[PET-OMAD-S (machine-learned potential)] monoclinic LaTaO4 (P21/c), +1% uniaxial strain along [010], other dimensions held (remark: doubtful: it relaxed to a cell whose proportions differ from the given one's by over 8%): energy relative to the unstrained cell = 0.956 meV/atom, uniaxial stress, positive in tension = 1.972 GPa
[EAM (force field)] CoNi (Pm-3m): volume = 11.1 Å³ per atom
[PW91] intermetallic MnPtNi2 (Pmm2): calculated band gap = 0.00 eV
[BLYP] B5 In3 N8 (C2) (remark: doubtful: it includes the strain energy of another functional's geometry): formation energy = -0.49 eV per atom
[B3LYP] indium gallium aluminum arsenide (InGaAlAs3) (P3m1), under biaxial strain of -3% in the (0001) plane: calculated smallest direct gap = 1.018 eV
[DFT (LDA)] Al1 B2 N4 Sc1 (P3m1): electron effective mass = 1.23 electron masses
[DFT-PBEsol] Ni3Se2 (trinickel diselenide) (R32), at the lattice parameters of Ni3S2: density of states within about 0.2 eV of the Fermi level = 0.336 states/eV per atom
[DFT-r2SCAN] intermetallic LuCd (Pm-3m), at the lattice parameters of SmCd (remark: without LO-TO splitting): highest zone-center phonon = 64 cm⁻¹
[DFT-PBEsol] rubidium lithium bismuth chloride (Rb2LiBiCl6) (P4/mmm): volume = 30.2 Å³ per atom
[DFT-PBE] C2 Nb1 Si1 (P63mc): lattice constant a = 3.209 Å, lattice constant c = 11.13 Å, density = 4.850 g/cm³, mean distance to the nearest neighbour = 1.969 Å
[DFT-PBE] ScAl3O6 (Cm) (remark: doubtful): electron effective mass = 1.68 electron masses
[GFN1-xTB (tight binding)] indium gallium phosphide (InGa2P3) (Imm2): volume = 23.4 Å³ per atom
[DFT-PBE] magnesium zirconium titanium oxide (Mg2ZrTiO6) (P4/mmm): volume = 12.6 Å³ per atom
[DFT (LDA)] indium aluminum oxide (InAl3O6) (Cm), under biaxial strain of +0.8% in the (010) plane: calculated smallest direct gap = 3.320 eV
[DFT-PBEsol] As1 P1 Ta2 (Imm2): formation energy = -0.80 eV per atom
[PET-OMat-S (machine-learned potential)] Cr1 F3 Mo1 N3 (Cm): lowest optical phonon at the zone centre (negative if imaginary) = -43.55 cm⁻¹
[revPBE] CoFe (Pm-3m): magnetic moment = 2.28 μB per atom; vs observed: saturation moment per atom 2.35 μB (CsCl type (B2), atomically ordered)
[DFT-PBE] barium titanium tin oxide (Ba3Ti2SnO9) (Amm2), under uniaxial strain of +1.6% in the [001] direction: energy relative to the unstrained cell = 1.569 meV/atom, uniaxial stress, positive in tension = 2.470 GPa
[PW91] As2 Ga3 P1 (I-4m2): formation energy = -0.37 eV per atom
[HSEsol] tetragonal BaTiO3 (P4mm): calculated smallest direct gap = 3.777 eV; vs observed: smallest direct gap 3.05 eV (tetragonal, single crystal, 298 K, from k^2 extrapolation, optical absorption edge)
[PET-OMat-S (machine-learned potential)] MnFe3Pt2Co2 (Pmmm): bulk modulus = 118 GPa
[PET-MAD-S 1.6 (machine-learned potential)] cubic thoria, applied [001]–[110] shear of +3.6%: energy relative to the unstrained cell = 3.424 meV/atom, shear stress = 2.005 GPa
[r2SCAN+D3(BJ)] indium gallium telluride (InGa5Te6), nanosheet, ε_biax = +2.4% in plane: electron effective mass = 0.23 electron masses
[PBE+D3(BJ)] Ga3 In1 S3 Se1 (P3m1), under biaxial strain of +0.8% in the (0001) plane: volume = 23.6 Å³ per atom